{"formula": "ordered Cd₀.₈Hg₀.₂Te", "sg": "#160", "case": "strained +4.5% in shear between [112̄0] and [0001]", "xc": "PET-MAD-S 1.6 (machine-learned potential)", "energy relative to the unstrained cell [meV/atom]": 2.240, "shear stress [GPa]": 0.481}
{"formula": "Cd₄HgS₄Te", "sg": "#44", "case": "biaxial ε∥ = -2%, (001) plane", "xc": "DFT-LDA", "energy relative to the unstrained cell [meV/atom]": 3.334, "mean in-plane stress, positive in tension [GPa]": -1.020}
{"formula": "Nb4Mo3Ni", "sg": "Pmmm", "xc": "HSE", "bulk modulus [GPa]": 223}
{"formula": "pyrite-type MgSe₂", "xc": "M08-HX", "theoretical band gap [eV]": 4.95}
{"formula": "Li3H3N2", "sg": "Pm", "xc": "GGA-PBEsol", "remark": "without LO-TO splitting", "highest zone-center phonon frequency [cm-1]": 3354}
{"formula": "Ga₃BNSb₃", "sg": "#8", "xc": "DFT-LDA", "formation energy [eV/atom]": 0.09}
{"formula": "MgHg₂Se₃", "sg": "#8", "xc": "DSH", "theoretical band gap [eV]": 1.27}
{"formula": "ordered Ba₀.₂Sr₀.₈O", "sg": "#12", "xc": "DFT-LDA", "remark": "doubtful", "hole mass (harmonic mean over directions) [m_e]": 1.251}
{"formula": "TiCu₂Co₂", "sg": "#139", "xc": "r²SCAN", "volume [Å³/atom]": 12.3}
{"formula": "fluorite-type iron disilicide", "xc": "MS-PBEl", "density of states within about 0.2 eV of the Fermi level [states/eV per atom]": 0.876, "mean Fermi velocity [10⁵ m/s]": 4.143}
{"formula": "Ba₂MgInZn₂Ga₄", "sg": "#21", "case": "biaxial ε∥ = -1.5%, (001) plane", "xc": "TASK", "remark": "doubtful", "density of states within about 0.2 eV of the Fermi level [states/eV per atom]": 0.361}
{"formula": "LaYCu₂", "sg": "#123", "xc": "GGA-PBEsol", "volume [Å³/atom]": 21.5}
{"formula": "Ca₂Zn₃SSe₄", "sg": "#160", "xc": "SevenNet-0 (machine-learned potential)", "formation energy [eV/atom]": -1.07}
{"formula": "MgCd₃Hg₂Te₆", "sg": "#156", "case": "uniaxially strained by +1.2% along [11̄00]", "xc": "MACE-MPA-0 (machine-learned potential)", "volume [Å³/atom]": 36.7}
{"formula": "ordered Hg₀.₂₅Zn₀.₇₅Te", "sg": "#38", "xc": "r²SCAN", "lowest optical phonon at the zone centre (negative if imaginary) [cm⁻¹]": 22.42}
{"formula": "chalcopyrite zinc tin phosphide", "case": "uniaxially strained by +1.6% along [001]", "xc": "CAM-B3LYP+SOC", "theoretical smallest direct gap [eV]": 3.957, "energy relative to the unstrained cell [meV/atom]": 1.649, "uniaxial stress, positive in tension [GPa]": 1.456, "experimental value": "ZnSnP2 (chalcopyrite, I-42d): band gap 1.45 eV (300 K, direct, undoped)"}